Calculated properties

alpha-quartz SiO2 in P3221, Te on O's site, charge +1, spin 1/2, about C1 symmetry, nucleus: Te with 2 Si at 2.45 to 2.47 Å, part of the defect and with the most spin; r2SCAN on HSE06 geometries (remark: the isotropic part lacks core polarization; in a test radical the isotropic part was over 25% off the all-electron value); isotropic ¹²⁵Te hyperfine coupling a: 697 MHz; anisotropic ¹²⁵Te hyperfine constant b (A∥ = a + 2b): -1012 MHz
zinc-blende gallium(III) arsenide, Ga-Te pair (Ga_As–Te_As), charge 0, spin 1/2, about Cs symmetry, nucleus: Te with 4 Ga at 2.67 to 2.77 Å, part of the defect, 3.94 Å from the atom with the most spin; DFT-HSE06 (remark: the isotropic part lacks core polarization; in a test radical the isotropic part was over 25% off the all-electron value); isotropic ¹²⁵Te hyperfine coupling a: -186 MHz; anisotropic ¹²⁵Te hyperfine constant b (A∥ = a + 2b): -56.9 MHz